- O vacancy with added N near the interface of orthorhombic Hf0.5Zr0.5O2(100) on amorphous SiO2, orthorhombic Hf₀.₅Zr₀.₅O₂ side, distance to interface 1 = 0.7 Å: TASK (remark: one site in one model; includes a wider rearrangement of the stack; the same calculation in HSE06 missed its lab check) position of the +3/+1 level above the valence-band top of orthorhombic Hf₀.₅Zr₀.₅O₂ 1.74 eV, position of the +1/-1 level above the valence-band top of orthorhombic Hf₀.₅Zr₀.₅O₂ 1.93 eV